amorphous Hf44Zr35Y21 oxynitride with 8% N
functional: r²SCAN+rVV10
remark: a learned potential made the glass
density: 7.24 g/cm³

(ZnO)0.76(HfO2)0.24 glass
functional: r²SCAN+rVV10
remark: a learned potential made the glass; this method failed its lab check; its conductivities tend to be low
Allen-Feldman thermal conductivity (100 K): 0.425 W/(m K)
Allen-Feldman thermal conductivity (150 K): 0.551 W/(m K)
Allen-Feldman thermal conductivity (200 K): 0.638 W/(m K)
Allen-Feldman thermal conductivity (250 K): 0.699 W/(m K)
Allen-Feldman thermal conductivity (400 K): 0.792 W/(m K)
Allen-Feldman thermal conductivity (500 K): 0.819 W/(m K)